Simulation summary

According to r2SCAN+D3(BJ), a neutral S monovacancy (V_S) (site 1 of 3) in S3SeTi2 (P3m1) (24 atoms/cell) (remark: doubtful) has an average DOS within approximately ±0.4 eV of the Fermi level of 0.423 states/eV per atom.